Computed values

We ran r2SCAN on diffusion of S along the fcc Cu Σ5 (210)[001] symmetric tilt GB (remark: this method missed its lab check) and found that its segregation energy from its most stable site in bulk Cu (negative if bound) is -1.15 eV.